{"formula": "gas-phase oxidative addition RhCp(CO) + GeH4 → RhH(GeH3)Cp(CO)", "xc": "r²SCAN-D4//ωB97X-D3(BJ)", "remark": "the same calculation in ωB97M-V missed its lab check on transition metals' reaction enthalpies", "ΔH_rxn at 298 K [kJ/mol]": -221.1}
{"formula": "amorphous phase of In-Ga-Zn-O with 3:1:2 cation stoichiometry", "case": "O atom (bonded to 1 In and 3 Zn; 2.84 Å from the defect) at interstitial H (charge -1; as a hydroxyl; nearest metals In at 2.5 Å, In at 2.6 Å, Zn at 2.6 Å, Zn at 2.7 Å and Zn at 2.7 Å)", "xc": "HSE06 on r²SCAN geometries", "remark": "such values missed their lab check; a learned potential made the glass; metals trap two of the electrons, and in HSE06 such forms are almost never as stable as charge +1; includes a lasting rearrangement of the glass", "¹⁷O NMR quadrupolar coupling parameter C_Q [MHz]": -2.40}
{"formula": "H-covered Si(001)-2×1, strained by +3.0% in its plane", "case": "neutral N atom on Si's site, 2.51 nm² cell", "xc": "rev-vdW-DF2//r²SCAN+rVV10", "remark": "r2SCAN+rVV10 missed its lab check; includes a rearrangement of the surface; the dopant has lost some of that site's bonds", "energy change on moving the atom from the ninth to the second layer [eV]": -0.98, "E_seg(9→3), inter-row site, negative = favourable [eV]": 0.27, "E_seg, 9th → 6th layer (negative if favorable) [eV]": -0.13}
{"formula": "wurtzite gallium mononitride", "sg": "P63mc, hexagonal", "case": "substitutional boron impurity at the gallium site neighboring a substitutional indium impurity at the gallium site, defect charge +1, C1 point symmetry", "xc": "DFT-r2SCAN", "mean B–N distance (defect B to 3 N neighbours) [angstrom]": 1.523, "net spin magnetic moment [Bohr magnetons]": 1}
{"formula": "O-precovered Ru(0001) (0.25 ML, hcp sites, 2×2)", "case": "C atom (bonded to 3 H and C; one of 2 alike) of intact adsorbed SiH3(NEt2), at a coverage of 0.99/nm²", "xc": "PBEsol ΔSCF on r²SCAN+rVV10 geometries", "remark": "not checked against measurements; at best metastable, as a reacted form is lower; the hole is probably overscreened in this small cell", "core-level C 1s binding-energy shift (relative to C bonded to 3 H and C in gaseous SiH3(NEt2), after adding the adsorbate-free surface's work function) [eV]": -0.85}
{"formula": "RhH(PF3)4* → RhH(PF3)3* + PF3* on Rh(111) with 1.9 PF3/nm² preadsorbed", "case": "lateral cell area: 1.57 nm²", "xc": "rev-vdW-DF2", "remark": "this method missed its lab check on clean surfaces' barriers", "activation energy from the adsorbed reactant [eV]": 0.04, "saddle-point energy with respect to the gaseous reactant [eV]": -1.86}
{"formula": "diamond cubic Si", "sg": "Fd-3m", "case": "As on Si's site next to Sb on Si's site, net spin 1 μB at charge +1 and 0 μB at charge 0", "xc": "HISS", "remark": "it has rearranged away from the named sites; the pair isn't bound at some charges; one vibration describes it poorly; such values missed their lab check", "S (q = +1, from the q = 0 geometry)": 58, "1D effective phonon energy ħΩ, charge +1, +1/0 CCD [meV]": 13, "1D effective phonon energy ħΩ, charge 0, +1/0 CCD [meV]": 14, "PL FWHM (0 K, hole capture, initial charge 0) [eV]": 0.16}
{"formula": "Si-alloyed polar Pca2₁ Hf0.75Zr0.25O2 with Si on 3.12% of cation sites", "case": "σ = 0, Hf23Zr8SiO64 SQS (one configuration), monodomain, direction 1 = longest axis, direction 3 = +P defined from the fluorite structure", "xc": "r²SCAN+rVV10", "remark": "not checked against measurements", "e33 [C/m²]": -1.58, "e31 [C/m²]": -1.97, "e32 [C/m²]": -1.51, "e15 [C/m²]": -0.41, "e24 [C/m²]": 1.02}